Computed values

compound & space group & case & method & result \\
\hline
D03 triiron silicide & - & Os_Fe (next to 4 Fe and 4 Si), 1 in 24 & DFT-PBEsol & electronic density of states near the Fermi level (within about 0.4 eV) 0.888 states/eV per atom; DOS spin polarization near EF 18.16 %; net spin magnetic moment per cell 37.13 μB; highest spin magnetic moment among all atomic sites 2.514 μB \\
Y3Ir2Pd & Cmmm & neutral Pd-on-Ir antisite, 24-atom cell & optB88-vdW & electronic density of states near the Fermi level (within about 0.4 eV) 0.481 states/eV per atom \\
A15 Nb3Pt & - & Ru_Pt, 25% Ru & SOGGA & electronic density of states near the Fermi level (within about 0.4 eV) 0.960 states/eV per atom \\
strontium iron gallium oxide (Sr3Fe2GaO9) & P-3m1 & Vac_Sr⁰ (site 1 of 2), 45-atom cell & DFT-PBEsol & electronic density of states near the Fermi level (within about 0.4 eV) 0.271 states/eV per atom; DOS spin polarization near EF -27.65 %; net spin magnetic moment per cell 18.86 μB; highest spin magnetic moment among all atomic sites 2.318 μB \\